Calculated properties

gas-phase EI fragmentation SnHBr3 + e⁻ → [SnBr3]⁺ + H + 2e⁻
functional: B2GP-PLYP-D3(BJ)//ωB97X-D3(BJ)
remark: not checked against measurements
E_th (thermochemical, 0 K): 10.93 eV

α-aluminium trifluoride, ruthenium dopant on an aluminum site
functional: G₀W₀@r2SCAN + r2SCAN relaxation energies
remark: less sure for a partly filled d or f shell; the host's gap may be too narrow; not converged with the cell's size; not checked against measurements
acceptor ionization energy (1-/0): 8.84 eV

adsorbed RhCl on Rh(211)
functional: RPBE//rev-vdW-DF2
remark: the same calculation in rev-vdW-DF2 missed its lab check
formation energy E_f with respect to solid rhodium and gaseous HCl and H2: -0.76 eV

nickel monoaluminide (space group Pm-3m, No. 221), step running along the [1-10] direction on the (110) facet, stepped (3 3 -1) surface, 8.6 Å terraces separated by unreconstructed monolayer-high steps, edge termination favored by PBEsol at the middle of the chemical potential range, least coordinated site Al with 7 neighbors, 0.5 Al atoms per period above the bulk-plus-terrace count
functional: r2SCAN+rVV10 on rescaled PBEsol geometries
remark: such dipoles came out smaller than the few measured ones
step dipole moment per repeat unit (positive when it reduces the work function): 0.254 D

H interstitial in amorphous In-Ga-Zn-O (In:Ga:Zn = 2:2:1), 168-atom model no. 1, E_F = E_CBM, chemical potential from ½H2
functional: HSE06 hybrid DFT
remark: a learned potential made the glass; not checked against measurements; the trap may ionise in a larger cell; includes a lasting rearrangement of the glass
ΔE_f of OH adjacent to two trapped electrons at its lowest-energy site (q = -1): 0.53 eV

Nd-doped tetragonal (P42/nmc) Hf0.5Zr0.5O2 with Nd on 12.5% of cation sites and compensating vacancies on 3.12% of O sites, no applied stress, one SQS realization with cell contents Hf14Zr14Nd4O62
functional: DFT-LDA
remark: not checked against measurements
pseudocubic lattice parameter, shortest axis: 5.081 angstrom
intermediate pseudocubic lattice parameter: 5.085 angstrom
maximum pseudocubic lattice parameter: 5.109 angstrom

amorphous Ga-Zn oxide (Ga:Zn = 1:2), O atom (of those within 4 Å) whose 1s level changes most at an O vacancy holding one H (charge +1)
functional: LAK ΔSCF on r2SCAN geometries
remark: not checked against measurements; a learned potential made the glass; without the cell's charged background, about 0.2 eV higher per unit of positive charge; some sites include a lasting rearrangement of the glass
average O 1s binding energy shift of 5 sites with respect to the O average in the defect-free film: 0.21 eV
O 1s core-level binding energy shift relative to the O average in the defect-free film (minimum over 5 sites): -0.14 eV
E_b(O 1s, highest of 5 sites) − E_b(O 1s, defect-free film mean): 0.54 eV

amorphous Si3N4 with 4.3 NH2 and 4.3 NH per nm², reaction N-H* + Hf(MeCp)2Me(OMe) → N-Hf(MeCp)2Me* + MeOH (Hf(MeCp)2Me(OMe) = methoxo(methyl)bis(methylcyclopentadienyl)hafnium) at a full inhibitor layer of acetylacetone (enol) (bound by Hacac + NH2* → C5H7O2* + NH3; 3.4 per nm²), less one molecule per cell,, 1.16 nm² cell
functional: rev-vdW-DF2//r2SCAN+rVV10
remark: not checked against measurements; its edge-sharing tetrahedra may be unusually reactive; one patch of a glass that a learned potential made; the slab has a lower form
reaction energy including product desorption, relative to the separated reactants: 1.75 eV

one Sn atom on free-standing monolayer 1T-SnS2 with two S vacancies, one in each face and as close as they can be
functional: rev-vdW-DF2 on r2SCAN+rVV10 geometries
remark: the same calculation in r2SCAN+rVV10 missed its lab check
binding strength at the deepest site, measured from the isolated atom (positive if bound): 3.61 eV
transition-state energy for penetration relative to the free atom: -1.95 eV
most favourable site energy, adatom on the perfect sheet taken as zero: -0.87 eV
energy at the top of the pass-through path measured from the adatom state on the pristine monolayer: 0.79 eV

single Ag adatom on α-cristobalite SiO2(101) with 4.9 single silanols per nm², non-reacted adsorption configuration
functional: rev-vdW-DF2
remark: the same calculation in r2SCAN+rVV10 missed its lab check
single-atom adsorption strength relative to the gas-phase atom (higher = more strongly bound): 0.22 eV

RhAl (space group Pm-3m), free-standing 0.48 nm diameter [100] nanowire, 4 atoms per repeat, as Al2Rh2
functional: r2SCAN meta-GGA
N_broken/N_bulk for bonds no longer than 3.09 Å in the ideal cut: 50 %
undercoordinated atom fraction (as cut, before relaxation): 100 %

uncovered (110) face of tungsten, C atom (in C2H5Al; bonded to 3 H and C) of reacted AlEt3 (split into C2H5Al (on W) and 2 × C2H5 (on W)), adsorption density 0.88 nm⁻²
functional: RPBE ΔSCF on r2SCAN+rVV10 geometries
remark: not checked against measurements; other products may be lower; the hole is probably overscreened in this small cell; a charge-transfer final state, so the main line may lie higher
core-level C 1s binding-energy shift (relative to C bonded to 3 H and C in gaseous AlEt3, after adding the adsorbate-free surface's work function): -0.47 eV